With rev-vdW-DF2, we obtain for the reaction Ru(Me-amd)(CO)2* → Ru(Me-amd)(CO)* + CO* on Ru(10-15) (Me-amd: N,N'-dimethylacetamidinate) (remark: this method puts whole depositions too far uphill) an energy change of the surface reaction, each species adsorbed on its own of -0.17 eV. With RPBE//rev-vdW-DF2, we obtain for the elementary step MoO2(C2H4)I* + * → MoO2I* + C2H4* on Mo(110) (remark: this method puts whole depositions too far uphill; a bond is so stretched that an adsorbate may be little more than its pieces) an energy change of the surface reaction, each species adsorbed on its own of -0.48 eV. With r2SCAN+rVV10, we obtain for the etch step (*O)3Si(CH3) + HF(g) + H2O(g) → (*O)3SiF + CH4(g) + H2O(g) (HF replacing CH3, with H2O as the proton's relay) on amorphous SiO2 with 4.1 Si-CH3 per nm² (Si site with initial d(Si–O) = 1.62, 1.64, 1.67 Å and d(Si–C) = 1.85 Å, 1.45 nm² supercell) (remark: not checked against measurements; may include the release of crowding strain; one patch of a glass that a learned potential made; one site of one small amorphous model) an energy change of reaction, separated reactants to products after desorption of -1.73 eV, an energy of reaction from the isolated reactants to the adsorbed products, without desorption of -2.11 eV and an E_des of both gaseous products of 0.38 eV.